{"formula": "cinnabar-type cadmium telluride", "case": "under uniaxial strain of +1% in the [1-100] direction", "xc": "HSE06", "lowest Γ-point phonon frequency excluding acoustic modes (imaginary reported as negative) [cm^-1]": 23.37}